Simulation summary

When gaseous CoBr(CO)2 (name: bromodicarbonylcobalt) is calculated with G0W0@ωB97X-D3(BJ)//ωB97X-D3(BJ) (remark: not checked against measurements), the binding energy of occupied level 7, counted from the highest, with levels of like energy grouped is 10.0 eV, the binding energy of occupied level 8, counted from the highest, with levels of like energy grouped is 10.9 eV, the binding energy of occupied level 9, counted from the highest, with levels of like energy grouped is 10.9 eV, the binding energy of occupied level 10, counted from the highest, with levels of like energy grouped is 11.0 eV, the binding energy of occupied level 11, counted from the highest, with levels of like energy grouped is 11.2 eV and the binding energy of occupied level 12, counted from the highest, with levels of like energy grouped is 11.8 eV.